Simulation summary

| crystal | space group | system | method | remark | result |
|---|---|---|---|---|---|
| Br1 Cl3 I2 Rb2 | R3m | - | DFT (PBEsol) | - | hole mass (harmonic mean over directions) 1.256 m_e; shear modulus (Hill average) 4.32 GPa; Young's modulus (Hill average) 11.48 GPa; highest zone-centre vibration of the computed cell 260.6 cm⁻¹; energy of mixing from RbIBr2 and RbICl2 in the R-3m structure 2.734 meV/atom; Poisson's ratio (Hill average) 0.327 |
| Br2 Cd2 Cl4 K1 Rb1 | I4/mmm | - | DFT (r2SCAN) | - | hole mass (harmonic mean over directions) 0.554 m_e; highest zone-centre vibration of the computed cell 275.7 cm⁻¹ |
| O4 Si1 Sr2 | I4/mmm | - | MVS | - | hole mass (harmonic mean over directions) 1.183 m_e |
| La3 O8 Y1 | Cm | - | AM05 | - | hole mass (harmonic mean over directions) 1.387 m_e; energy of mixing from LaO2 and YO2 in the Amm2 structure -0.212 meV/atom |
| Ba2 H5 Ir1 | I4mm | - | hybrid DFT (HSE06) | doubtful | hole mass (harmonic mean over directions) 1.454 m_e |
| CdAlNO | Pmc21 | - | DFT (PBEsol) | - | hole mass (harmonic mean over directions) 1.050 m_e; shear modulus (Hill average) 52.05 GPa; Young's modulus (Hill average) 139.7 GPa; Poisson's ratio (Hill average) 0.342; longitudinal speed of sound in a polycrystal 6.262 km/s |
| As2 Ca2 Sr1 | P-3m1 | - | optB88-vdW | - | hole mass (harmonic mean over directions) 0.519 m_e; shear modulus (Hill average) 22.36 GPa; Young's modulus (Hill average) 56.38 GPa; elastic constant C11 71.17 GPa; elastic constant C12 31.37 GPa |
| S2 Se1 Sn2 Te1 Zn2 | Pm | - | DFT-LDA | - | hole mass (harmonic mean over directions) 0.153 m_e |
| B1 In2 P3 | I-4m2 | - | TASK | - | hole mass (harmonic mean over directions) 0.216 m_e |
| Ge2PtS6 | C2/m | - | rVV10 | - | hole mass (harmonic mean over directions) 0.504 m_e; shear modulus (Hill average) 26.55 GPa; Young's modulus (Hill average) 66.22 GPa; Poisson's ratio (Hill average) 0.247 |
| As1 K2 Mg2 P1 | P2_1/m | periodic 2/2 multilayer | DFT (r2SCAN) | doubtful | hole mass (harmonic mean over directions) 0.737 m_e |
| Mg1 Rb1 Sb1 | P4/nmm | - | TASK | doubtful | hole mass (harmonic mean over directions) 0.620 m_e |
| In1 Li5 O4 | P2/m | - | DFT (PBEsol) | doubtful | hole mass (harmonic mean over directions) 1.802 m_e |
| Cu1 Ga2 Li1 Se4 | I-42m | - | BEEF-vdW | - | hole mass (harmonic mean over directions) 0.353 m_e |
| Ba2 Ca2 Cd1 S6 Zn1 | Amm2 | - | DFT (r2SCAN) | - | hole mass (harmonic mean over directions) 0.657 m_e; highest zone-centre vibration of the computed cell 317.1 cm⁻¹ |
| Be2 Li3 Na1 S3 Te1 | Cm | - | r2SCAN+rVV10 | - | hole mass (harmonic mean over directions) 0.766 m_e |
| Be1 Mg1 Se2 | I-42d | - | DFT (PBEsol) | - | hole mass (harmonic mean over directions) 0.472 m_e; shear modulus (Hill average) 26.93 GPa; Young's modulus (Hill average) 70.47 GPa; elastic constant C11 93.54 GPa; elastic constant C12 48.01 GPa |
| CaNa2S2 | P-3m1 | - | r2SCAN+rVV10 | - | hole mass (harmonic mean over directions) 1.458 m_e |
| SrCaZnAs2 | Cmc21 | - | OFR2 | - | hole mass (harmonic mean over directions) 0.271 m_e |
| RbCsZnO2 | I4mm | - | DFT-LDA | - | hole mass (harmonic mean over directions) 1.658 m_e |
| In5ScN6 | P31m | - | AK13 | - | hole mass (harmonic mean over directions) 0.588 m_e |
| Ac1 La1 S2 Se2 Tl2 | P2/m | - | DFT (PBEsol) | - | hole mass (harmonic mean over directions) 0.331 m_e; shear modulus (Hill average) 20.68 GPa; Young's modulus (Hill average) 53.10 GPa; highest zone-centre vibration of the computed cell 222.8 cm⁻¹; energy of mixing from AcLaTl2Se4 and AcLaTl2S4 in the P2/m structure 3.705 meV/atom; Poisson's ratio (Hill average) 0.284 |
| Cs1 P1 Zn1 | P-6m2 | - | DFT (r2SCAN) | - | hole mass (harmonic mean over directions) 0.260 m_e |
| Au1 Li1 O4 Sr2 | P4/mmm | - | DFT (r2SCAN) | - | hole mass (harmonic mean over directions) 1.338 m_e |
| ordered Sn0.25Ge0.75Se | Pm | - | TASK | - | hole mass (harmonic mean over directions) 0.402 m_e |
| C2 Si1 Ti1 | P6_3mc | - | r2SCAN+rVV10 | - | hole mass (harmonic mean over directions) 0.718 m_e |
| F2 O6 Se1 Te1 Tl2 | Pm | - | DFT (PBEsol) | - | hole mass (harmonic mean over directions) 1.353 m_e; highest zone-centre vibration of the computed cell 783.0 cm⁻¹ |
| Ag3 Te4 V1 | P-43m | - | DFT (PBEsol) | - | hole mass (harmonic mean over directions) 0.416 m_e; shear modulus (Hill average) 8.62 GPa; Young's modulus (Hill average) 22.82 GPa; elastic constant C11 38.26 GPa; elastic constant C12 13.18 GPa |
| B4PAs2Sb | Pmm2 | - | DFT (PBEsol) | doubtful | hole mass (harmonic mean over directions) 0.260 m_e |
| Br1 Cl4 Cs2 I1 Th1 | Cm | - | r2SCAN+D3(BJ)+SOC | doubtful | hole mass (harmonic mean over directions) 2.984 m_e |
| La2SrSnO6 | R-3 | - | mTASK | - | hole mass (harmonic mean over directions) 1.151 m_e |
| Sr4Y3Sc5O16 | Pm | - | r2SCAN+D3(BJ)-ATM | - | hole mass (harmonic mean over directions) 2.186 m_e |